1. Fe12ZnN4 (Im-3, cubic): r2SCAN net moment 0.68 μB per atom
2. La3BeScS7 (P63): HSE06 net moment 0.00 μB per atom
3. MgAl2O3(OH)2 (C2/m, monoclinic): r2SCAN+D3 net moment 0.00 μB per atom
4. CsSiBS4 (I-4, tetragonal): r2SCAN net moment 0.00 μB per atom
5. CsLi4F5 (C2/m): PBE net moment 0.00 μB per atom
6. LaRh3CdS2 (R-3m, rhombohedral): PBE net moment 0.00 μB per atom
7. RbNaPdH2 (I4mm, tetragonal): r2SCAN net moment 0.00 μB per atom
8. NbMo3Ga3 (P-6m2): r2SCAN+rVV10 net moment 0.00 μB per atom
9. CaZn2N2 (P63/mmc, hexagonal): r2SCAN net moment 0.00 μB per atom
10. BaSrTi2O6 (Fm-3m, cubic): HSE06 net moment 0.00 μB per atom
11. U2NiP2 (P63/mmc, hexagonal): r2SCAN net moment 0.00 μB per atom
12. NiF3 (R-3): r2SCANh net moment 0.25 μB per atom
13. ZrTi2Nb6 (I4/mmm, tetragonal): PBE net moment 0.00 μB per atom
14. CsSr2Sb (Fm-3m, cubic): r2SCAN+rVV10 (remark: the magnetic order is undecided) net moment 0.40 μB per atom
15. NaAlSe2 (I4/mcm, tetragonal): r2SCANh net moment 0.00 μB per atom
16. Eu(N3)F (P4/nmm, tetragonal): r2SCAN (remark: the magnetic order is undecided) net moment 1.40 μB per atom